## a free-standing (001) film of 12 cation layers cut from polar orthorhombic (Pca21) ZrO2, polar axis c, with 1 × (F⁻ added on the positive face and O replaced by F on the negative face) per 27 Å² cell
r2SCAN on r2SCAN+rVV10 geometries results
remark: not checked against measurements; rough, as the bare film leaves this phase
reaction energy per pair of surface charges added to the bare film, consuming HF and releasing H₂O (negative = favorable): -1.846 eV